{"compound": "ordered BaAs₁.₅P₁.₅", "space_group": "Cm", "method": "HSE06", "ΔEf [eV per atom]": -0.72}